Calculated properties

Crystal; Space group; Functional; Result
La-Y-Mg compound LaY₃Mg₂; P4/mmm; r²SCAN; "G 21.8 GPa; Young's modulus of elasticity 54.6 GPa; Poisson's ratio σ 0.25; D_calc 4.14 g/cm3; bulk modulus under hydrostatic loading 36.8 GPa; universal elastic anisotropy (AU) 2.7"
InGeF₃; P2₁/m; r²SCAN+rVV10; "effective mass of holes along c* 1.0 m_e; hole effective mass along the b axis 1.4 m_e; effective hole mass parallel to a 4.5 m_e"
zirconium iridium germanide Zr₆IrGe₂; P-62m; r²SCAN; "real relative permittivity (n² − k²) at 633 nm -0.05; dielectric loss factor ε″ at 633 nm wavelength 20"
Nb2In; I4/mmm; r²SCAN; B0 142 GPa
ScHfFeNi; P4mm; r²SCAN; mean atomic volume 15.6 Å3/atom
Mn₃Si₂Te₆; P-31c; r²SCAN+rVV10; "electron effective mass in the ab plane 0.36 m_e; effective electron mass in the c direction 0.80 m_e"
RbAg2SbCl6; R3; HSE; theoretical E_gap 3.93 eV
C13H9MnNO5; Imma; r²SCAN+rVV10; D_calc 1.61 g/cm3